compound; symmetry; case; theory; remark; result
Ca2CuAlO3S; P4/nmm; gap: HSE06, wavelength: 589, thickness: 500; r2SCAN with independent particles and HSE06's gap; -; "spread of the onset of absorption between polarisations 1.01 eV; absorption coefficient at 589 nm 0.00 per μm; limiting solar efficiency of a film 500 nm thick 2.3 %; electronic permittivity by independent particles 4.56; Abbe number 20.0"
anatase-type ZrO2; -; -; PBEsol; -; net magnetic moment 0.0 μB/atom
BiZrTe2; P2_1/m; -; a learned potential, on slabs that it relaxed and DFT didn't; -; "mean surface energy of the equilibrium shape, from slabs that a learned potential relaxed and DFT didn't 0.34 J/m²; share of the equilibrium shape on its main form of face, from slabs that a learned potential relaxed and DFT didn't 43 %; flatness of the equilibrium shape, from slabs that a learned potential relaxed and DFT didn't 1.76; elongation of the equilibrium shape, from slabs that a learned potential relaxed and DFT didn't 1.28; sphericity of the equilibrium shape, from slabs that a learned potential relaxed and DFT didn't 0.83"
RbWO3; Pm-3m; -; r2SCAN; the magnetic order is undecided; net magnetic moment 0.0 μB/atom